At the RPBE ΔSCF on r²SCAN+rVV10 geometries level, a C atom (bonded to H, 2 C and Ru, and to 3 Ru of the surface) of intact adsorbed Ru(EtCp)2 on clean Ru(0001) surface (adsorption density 0.99 nm⁻²) (remark: its lab check passed, but had no case like this; at best metastable, as a reacted form is lower) shows a core-level C 1s binding energy (from the Fermi level, calibrated to one measured line) of 285.63 eV.